First-principles data

hybrid DFT (HSE06) gives substitutional defect Mn_Mo in an unsupported 2H-MoTe2 sheet one monolayer thick (remark: a hybrid suits the metal reservoir poorly; not checked against measurements) a formation energy when neutral (from α-Mn and bcc Mo) of 1.22 eV.